formula & space group & case & method & remark & result \\
\hline
HfIrCu & Cmcm & -0.8% biaxial strain in the (010) plane & DFT-HSE06 & - & DOS within ~0.2 eV of E_F 0.457 states/eV per atom; strain-induced change in total energy 1.787 meV atom⁻¹; average of the two in-plane principal stresses (tension taken as positive) -2.256 GPa \\
Al3Mo2Ru & P6_3/mmc & - & DFT-HSE06 & doubtful: it includes the strain energy of another functional's geometry & formation energy from the elements -0.35 eV atom⁻¹ \\
V2S5 & P21/m & - & PET-MAD-S 1.6+D3(BJ) (machine-learned potential) & - & bulk modulus B_0 41 GPa \\
C6Hf2MoTa3 & P-3m1 & - & DFT (LDA) & - & DOS within ~0.4 eV of E_F 0.337 states/eV per atom \\
Al3Cu2Sc2ZnZr & Amm2 & - & DFT-HSE06 & - & DOS within ~0.2 eV of E_F 0.444 states/eV per atom \\
Ag2Hf & P6/mmm & - & DFT (LDA) & - & formation energy from the elements -0.09 eV atom⁻¹ \\
ScInN2 & Pmmn & -3% uniaxial strain along [001] & DD-r2SCANH & - & calculated lowest direct band-gap energy E_dir 3.472 eV \\
YAlO3 & Pnma & at 3 GPa & optB86b-vdW & - & calculated energy gap 5.66 eV \\